Calculated properties

Crystal & Symmetry & Case & Theory & Remark & Result & measured \\
\hline
triclinic CaGe$_{2}$O$_{5}$ & - & Na at the Ge position (NaGe) (site 1 of 3), substituted fraction x = 1/8 & mBEEF & - & total spin moment per cell 3 Bohr magnetons; largest atomic spin magnetic moment 0.728 Bohr magnetons & - \\
Ta$_{5}$MoSi$_{8}$ & #38 & - & MACE-MPA-0 (machine-learned potential) & - & formation energy from the elements -0.4 eV per atom & - \\
Sr$_{3}$Pt$_{4}$Zn$_{4}$ & #121 & neutral C in an interstitial position ($\mathrm{C_{i}}$), 33-atom supercell, referenced to the pure elements & HSE06 & doubtful: it includes the strain energy of another functional's geometry & formation enthalpy 2.5 eV & - \\
Au$_{2}$Cu$_{2}$Sn$_{3}$Bi & #156 & (11$\bar{2}$0) slab, film 4.3 angstroms in thickness & PBEsol & - & specific surface energy 0.7 J m-2 & - \\
BeZnS$_{2}$ & #26 & (010) slab, film 12.5 angstroms in thickness & HSE06 & - & calculated E$_{gap}$ 4.3 eV & - \\
CuZn$_{3}$InS$_{5}$ & #1 & Ga at the Zn position (GaZn) (site 6 of 6), substituted fraction x = 1/12 & r2SCAN & - & a-axis lattice constant 6.317 Å; lattice parameter b 6.673 Å; lattice parameter c 10.25 Å; doped-site bond distance d$_{avg}$, averaged over the 4 nearest neighbours 2.323 Å; volume change per atom 0.956 % & - \\
Ca$_{2}$Bi$_{2}$O$_{7}$ & #74 & - & SevenNet-0 (machine-learned potential) & - & modulus of rigidity (Hill average) 55.13 GPa; E$_{VRH}$ 140.4 GPa; Poisson's ratio (Voigt–Reuss–Hill average) 0.273; speed of sound (longitudinal, polycrystalline) 5.322 km/s; transverse elastic wave velocity in the polycrystal 2.974 km/s; θ$_{D}$ from elastic constants 401.7 K & - \\
Sr$_{7}$CaSb$_{2}$As$_{2}$ & #74 & dopants far apart & HSE06 & - & electronic density of states near the Fermi level (within about 0.4 eV) 0.409 states/eV per atom & - \\
Sc$_{6}$Ru$_{5}$Ge & #71 & (001) slab, film 20.2 angstroms in thickness & r2SCAN & - & work function 4.0 eV & - \\
ZrZnInAl & Pmmm & Co substituting for Zn, 1 in 8 & HSE06 & - & ΔE$_{sub}$ -0.2 eV & - \\
InAlS$_{3}$ & #36 & - & r2SCAN+D3(BJ)-ATM & - & average electron effective mass 0.37 m_e & - \\
Pd$_{4}$Ag$_{5}$ & #139 & (001) slab, film 6.0 angstroms in thickness & r2SCAN & - & specific surface energy 1.4 J m-2 & - \\
ScAl$_{2}$ & #194 & (10$\bar{1}$0) slab, film 4.6 angstroms in thickness & LDA & - & calculated E$_{gap}$ 0.0 eV & bulk ScAl2 (C15 (Cu2Mg type), Fd-3m): band gap 0 eV (a metal, no gap) \\
SbTe & #164 & I at the Te position (ITe) (site 2 of 3), substituted fraction x = 1/24 & optB88-vdW & doubtful & ΔE$_{sub}$ -0.1 eV & - \\
Hf2Zr4Nb2CN7 & Cm & far pair & HISS & doubtful: it includes the strain energy of another functional's geometry & energy change ΔE on forming the pair from isolated defects -0.050 eV & - \\
W$_{4}$STe$_{7}$ & #8 & Bi at the Te position (BiTe) (site 2 of 7), substituted fraction x = 1/14 & MACE-MPA-0 (machine-learned potential) & doubtful: it includes the strain energy of another functional's geometry & ΔE$_{sub}$ 1.3 eV & - \\
BaMnAs2O8 & C2/m & neutral H interstitial, 36-atom cell & PBEsol & not the ground state & total spin moment per cell 8 Bohr magnetons; largest atomic spin magnetic moment 2.267 Bohr magnetons & - \\
CuAlSSe & #24 & Sn at the Al position (SnAl), substituted fraction x = 1/8 & mBEEF & doubtful: it includes the strain energy of another functional's geometry & ΔE$_{sub}$ 2.9 eV & - \\
HfFe$_{4}$Ni & #216 & - & PBEsol & - & elastic constant C$_{44}$ 115.3 GPa; highest Gamma-point phonon wavenumber of the calculated cell 396.0 1/cm; largest atomic spin magnetic moment 1.780 Bohr magnetons; formation energy referenced to the F$\bar{4}$3m phases of HfFe$_{5}$ and HfNi$_{5}$ 57.98 meV per atom; Poisson's ratio (Voigt–Reuss–Hill average) 0.280; speed of sound (longitudinal, polycrystalline) 5.569 km/s & - \\
HfNbCN & #156 & neutral vacant Nb site (VNb) (next to 3 C and 3 N), 32-atom supercell, referenced to the pure elements & BEEF-vdW & doubtful: it includes the strain energy of another functional's geometry & formation enthalpy 4.1 eV & - \\
MgRu$_{2}$Ge$_{2}$ & #139 & (100) slab, film 6.3 angstroms in thickness & HSE06 & doubtful: it includes the strain energy of another functional's geometry & specific surface energy 1.9 J m-2 & - \\
In$_{3}$Ga$_{3}$As$_{4}$Sb$_{2}$ & #6 & neutral vacant Ga site (VGa) (site 3 of 3), 24-atom supercell, referenced to the pure elements & MS-PBEl & doubtful: it includes the strain energy of another functional's geometry & formation enthalpy 1.8 eV & - \\
InGa3PSb3 & Amm2 & As substituting for Sb (next to 3 Ga and 1 In), 1 in 12 & r2SCAN & - & a-axis lattice constant 4.281 Å; lattice parameter b 8.526 Å; lattice parameter c 12.09 Å; doped-site bond distance d$_{avg}$, averaged over the 4 nearest neighbours 2.534 Å; volume change per atom -1.424 % & - \\
HfPd$_{4}$Al$_{3}$ & #166 & (11$\bar{2}$0) slab, film 8.8 angstroms in thickness & r2SCAN & - & avg. NN distance r$_{NN}$ 2.619 Å; extent of the slab's atomic coordinates along the surface normal 6.816 Å; separation of the closest pair of atoms 2.559 Å & - \\
NbVMoAl & Ama2 & - & PBEsol & - & formation energy from the elements -0.2 eV per atom & - \\
CaNi$_{2}$SiAs & #107 & - & PBEsol & - & electronic density of states near the Fermi level (within about 0.4 eV) 0.616 states/eV per atom & - \\
half-Heusler MgPdSb & - & - & r2SCAN & - & electronic density of states near the Fermi level (within about 0.2 eV) 0.397 states/eV per atom; mean magnitude of the group velocity on the Fermi surface 8.455 10⁵ m/s & - \\
PtCoO$_{2}$ delafossite & - & - & BEEF-vdW & - & electronic density of states near the Fermi level (within about 0.4 eV) 0.267 states/eV per atom & - \\
Co$_{3}$Cu & #123 & (110) slab, film 8.7 angstroms in thickness & r2SCAN & - & magnetic moment per atom 1.4 μB per atom & - \\
HfZrMoZn & #99 & neutral Zr antisite on the Zn site (ZrZn), 32-atom supercell, referenced to the pure elements & PET-MAD-S 1.6 (machine-learned potential) & - & formation enthalpy 1.3 eV & - \\
Mn4FePtNi4 & P4mm & - & HSE06 & - & electronic density of states near the Fermi level (within about 0.2 eV) 0.168 states/eV per atom; spin polarisation near the Fermi level 31.68 %; largest atomic spin magnetic moment 3.947 Bohr magnetons & - \\
Nb$_{2}$Ru & #164 & (10$\bar{1}$0) slab, film 15.6 angstroms in thickness & MS1 & doubtful: it includes the strain energy of another functional's geometry & specific surface energy 2.8 J m-2 & - \\